Simulation summary

Within r2SCAN, BaF<sub>2</sub>I<sub>2</sub>Mg (Cm) is found to have an average electron effective mass of 0.90 mₑ. AlGa<sub>2</sub>P<sub>3</sub> (P3m1) was studied in PBE, where its formation energy equals -0.53 eV per atom. As<sub>4</sub>In<sub>5</sub>P (I-4) (-3% strain applied along the [100] axis) was studied in PBE, where its strain energy equals 4.149 meV/atom and its uniaxial stress σ (positive in tension) equals -1.506 GPa. Within rev-vdW-DF2, tin monocarbide (Fm-3m) is found to have a mass density of 7.916 g/cm^3, an average nearest-neighbor distance of 2.393 Å, a lattice parameter a of 4.787 Å and a shortest interatomic distance involving Sn of 2.393 Å. CSi<sub>5</sub>Sn<sub>2</sub> (Cmm2) was studied in MACE-MPA-0 (machine-learned potential), where its Debye temperature from elastic constants equals 301.5 K. Within PET-OMat-S+D3(BJ) (machine-learned potential), Cs<sub>2</sub>MnS<sub>2</sub> (Ibam) (uniaxially strained by +1.5% along [001], zero transverse strain) is found to have a strain energy of 1.044 meV/atom and a uniaxial stress σ (positive in tension) of 0.673 GPa. BaHf<sub>2</sub>O<sub>6</sub>Pb (P4/mmm) was studied in r2SCAN, where its volume per atom equals 14.3 A^3/atom. La<sub>2</sub>O<sub>6</sub>ScTi (P4/mmm) was studied in PBEsol, where its lattice parameter a equals 3.969 Å, its c-axis length equals 7.938 Å, its mass density equals 6.197 g/cm^3 and its average nearest-neighbor distance equals 2.132 Å. Within PW91, Al<sub>2</sub>Si<sub>2</sub>Y (P-3m1) (+1.2% strain applied along the [1-100] axis) is found to have an average DOS within approximately ±0.2 eV of the Fermi level of 0.327 states/eV per atom. Within MACE-MPA-0 (machine-learned potential), Al<sub>3</sub>InO<sub>6</sub> (R3) is found to have an elastic constant C<sub>44</sub> of 98.87 GPa, a Voigt-Reuss-Hill Poisson ratio ν<sub>VRH</sub> of 0.272, a speed of sound (longitudinal, polycrystalline) of 8.344 km/s, an aggregate shear-wave velocity V<sub>S</sub> of 4.672 km/s and a Debye temperature from elastic constants of 725.9 K. HfS<sub>3</sub>Se<sub>7</sub>Ti<sub>4</sub> (P3m1) (under biaxial strain of -1.2% in the (0001) plane) was studied in r2SCAN+D3(BJ), where its average DOS within approximately ±0.4 eV of the Fermi level equals 0.192 states/eV per atom, its strain energy equals 3.494 meV/atom and its average in-plane normal stress (+ tensile, − compressive) equals -1.920 GPa. Within PBE, Ir2PtNiSi4 (Amm2) (-1.2% biaxial strain in the (010) plane) is found to have an average DOS within approximately ±0.2 eV of the Fermi level of 0.311 states/eV per atom. Within PBE0@PBE, In<sub>2</sub>SSe (P-6m2) (at 1 GPa) is found to have a calculated band gap of 1.77 eV. Within SevenNet-l3i5 (machine-learned potential), O<sub>10</sub>SbTa<sub>3</sub> (Pmm2) is found to have a formation energy of -2.43 eV per atom. Within GFN1-xTB (tight binding), a two-dimensional crystal of Mo<sub>2</sub>S<sub>3</sub>Se is found to have a calculated smallest valence-to-conduction band gap at the same k-point of 1.396 eV. NiAsSe (P213) (at 4 GPa) was studied in LDA, where its average DOS within approximately ±0.4 eV of the Fermi level equals 0.478 states/eV per atom. Ir2PtRuSi4 (Pm) was studied in PBEsol, where its mass density equals 11.77 g/cm^3, its average nearest-neighbor distance equals 2.413 Å, its lattice parameter a equals 5.568 Å, its lattice parameter b equals 3.173 Å, its c-axis length equals 6.332 Å and its β (conventional cell) equals 90.14 degrees. zinc telluride (under biaxial strain of +2% in the (111) plane) was studied in GW (G₀W₀@PBE), where its calculated band gap equals 1.67 eV. Experiment gives unstrained ZnTe (cubic, F-43m) a band gap of 2.2 eV (298 K). Within MACE-MPA-0+D3(BJ) (machine-learned potential), Ca<sub>2</sub>In<sub>2</sub>O<sub>5</sub> (Ima2) (remark: without LO-TO splitting) is found to have a highest Γ-point phonon frequency of 627 cm⁻¹. Within PBEsol, TiSiC2 (P63mc) (remark: doubtful) is found to have a hole effective mass m<sub>h</sub>* harmonically averaged over directions of 1.552 mₑ. Within SevenNet-l3i5 (machine-learned potential), Sr5Hg4Al (P4/mmm) is found to have a lowest optical-branch frequency at the BZ center (negative for an imaginary mode) of 22.85 cm⁻¹. HfO<sub>4</sub>Sn (Cmmm) was studied in r2SCAN, where its mass density equals 8.128 g/cm^3, its average nearest-neighbor distance equals 2.071 Å, its lattice parameter a equals 6.769 Å, its lattice parameter b equals 6.819 Å, its c-axis length equals 3.198 Å and its shortest interatomic distance involving Sn equals 2.066 Å. Within PBE+D3(BJ), Ga8Se5S3 (P3m1) is found to have a lowest optical-branch frequency at the BZ center (negative for an imaginary mode) of 13.95 cm⁻¹. A sheet of In2TeSe (+2% biaxial strain in its plane) was studied in LDA, where its hole effective mass m<sub>h</sub>* harmonically averaged over directions equals 0.662 mₑ, its strain energy equals 4.590 meV/atom and its mean in-plane stress (σ<sub>xx</sub> + σ<sub>yy</sub>)/2 (negative in compression) equals 0.625 N/m. Within PBE, Al<sub>2</sub>LuO<sub>6</sub>Y (I-42m) is found to have a calculated smallest valence-to-conduction band gap at the same k-point of 3.893 eV. AsIn<sub>4</sub>N<sub>3</sub> (P-43m) (uniaxially strained by +2.25% along [111], zero transverse strain) was studied in PET-MAD-S 1.6 (machine-learned potential), where its strain energy equals 5.179 meV/atom and its uniaxial stress σ (positive in tension) equals 3.975 GPa. magnesium tin nitride (P3m1) was studied in MACE-MPA-0 (machine-learned potential), where its volume per atom equals 14.5 A^3/atom. AlAsBiGa (Pmm2) was studied in PBE, where its volume per atom equals 28.2 A^3/atom. InN<sub>2</sub>Sc (P-3m1) was studied in PET-MAD-S 1.6 (machine-learned potential), where its formation energy equals -1.08 eV per atom. K<sub>4</sub>Ni<sub>7</sub>Si<sub>2</sub> (R-3m) was studied in PBE, where its volume per atom equals 19.0 A^3/atom. tetragonal bismuth(III) oxybromide (-0.75% strain applied along the [100] axis) was studied in optB88-vdW (remark: doubtful), where its hole effective mass m<sub>h</sub>* harmonically averaged over directions equals 1.162 mₑ. Within MACE-MPA-0 (machine-learned potential), NbO<sub>6</sub>Pb<sub>2</sub>Zr (R3m) is found to have a bulk elastic modulus of 113 GPa.